Calculated properties

When a neutral P vacancy in Al2PAs [P-4m2] (32-atom cell, from the pure elements) is calculated with DFT (r2SCAN) (remark: doubtful: the cell's symmetry or starting geometry may have kept it from a lower structure), the formation enthalpy is 4.87 eV.